DFT results

According to PET-MAD corrected by r²SCAN, by heating in classical dynamics, Pt2Ge3 (space group Pnma) (temperature: 1200) has a temperature of the first symmetry change of the time-averaged structure in molecular dynamics with a DFT-corrected potential of 112 K.